First-principles data

Task: estimate the WC result for CdSnAs2 (cadmium tin arsenide) (Ama2).
Answer: mean atomic volume 28.0 Å^3/atom

Q: What does vdW-DF3-opt1 give for intermetallic Mg4ZrAg5 (P4/mmm) (-1% biaxial strain in the (110) plane)?
A: The D(E) averaged from about 0.2 eV below to about 0.2 eV above EF is 0.481 states/eV per atom.

Q: What does r²SCAN give for Mn5Fe3 (Cmmm)?
A: The net spin moment is 3.40 μB per atom.

Task: estimate the HSE result for EuNi4Sb2 (europium nickel antimonide) (I4/mcm).
Answer: net spin moment 1.01 μB per atom

Q: What does GGA-PBEsol give for FeSbO4 (I41md) (on the lattice of FeBiO4) (remark: doubtful: two programs disagree under PBEsol)?
A: The spin polarisation near the Fermi level is -63.12 %.

Task: estimate the SCAN+rVV10 result for HfS3SeW (R3m) (remark: doubtful: it includes the strain energy of another functional's geometry).
Answer: formation energy per atom -1.10 eV/atom

Task: estimate the r²SCAN+D3(BJ) result for TaWMo2S8 (Cm).
Answer: a-axis length 25.06 angstrom, unit cell dimension b 3.213 angstrom, cell parameter along the c axis 5.569 angstrom, density 6.176 g cm⁻³, average nearest-neighbor distance ⟨dNN⟩ 2.411 angstrom and β (conventional cell) 102.8 °

Task: estimate the r²SCAN+D3(BJ) result for Sn2PtS6 (tin platinum sulfide) (C2/m) (at 6 GPa).
Answer: mean atomic volume 19.5 Å^3/atom